## a-Ta5.5Te26.9O67.6
r2SCAN+rVV10 results
remark: a learned potential made the glass
volumetric mass density: 5.951 g/cm^3
elastic modulus (E): 53.7 GPa
mean cationic coordination number ⟨CN⟩: 4.38
avg. bond length: 1.966 Å
formation energy relative to the pure elements: -1.48 eV/atom

## a-SnGeTeSe (atomic ratio Sn:Ge:Te:Se = 13:43:39:5)
r2SCAN with HSE06's shift results
remark: a learned potential made the glass; this method failed a lab check: Tauc gap, between like materials
theoretical Tauc gap energy ET: 0.369 eV

## amorphous Hf82Zr10La8 oxide
r2SCAN results
remark: a learned potential made the glass
low-frequency dielectric constant: 20.3

## a-SiAsTeSe (atomic ratio Si:As:Te:Se = 11.5:48:19:21.5)
r2SCAN+D3 results
remark: a learned potential made the glass
energy of formation (E_form): -0.00150 eV/atom

## a-Si24Mg10.9B8.7O25.4N31
r2SCAN+rVV10 results
remark: a learned potential made the glass
avg. bond length: 1.770 Å
formation energy relative to the pure elements: -1.83 eV/atom

## amorphous Ge23Sb11S66
r2SCAN with HSE06's shift results
remark: a learned potential made the glass; this method failed a lab check: Tauc gap, between like materials
theoretical Tauc gap energy ET: 2.51 eV

## amorphous B58Si24Y18 oxide
r2SCAN with HSE06's shift results
remark: a learned potential made the glass
theoretical Tauc gap energy ET: 6.94 eV
n (λ = 633 nm): 1.616

## a-Sn19.6Si10.3Ga2.7Zn1.7O65.6
r2SCAN with HSE06's shift results
remark: a learned potential made the glass
n (λ = 633 nm): 1.850

## a-GeTeSe (atomic ratio Ge:Te:Se = 27:63:10)
r2SCAN with HSE06's shift results
remark: a learned potential made the glass; this method failed a lab check: Tauc gap, between like materials
theoretical Tauc gap energy ET: 0.640 eV

## a-Si25.2Al9.8O65
r2SCAN results
remark: a learned potential made the glass
energy of formation (E_form): -2.948 eV/atom

## a-Al29.9Si10O50.5N9.6
r2SCAN+rVV10 results
remark: a learned potential made the glass
volumetric mass density: 2.988 g/cm^3
elastic modulus (E): 147 GPa
mean cationic coordination number ⟨CN⟩: 4.36
avg. bond length: 1.785 Å
formation energy relative to the pure elements: -2.80 eV/atom

## a-Al18.6Si14.5La4.1O62.9
HSE06 results
remark: a learned potential made the glass
theoretical band gap including tail states: 5.70 eV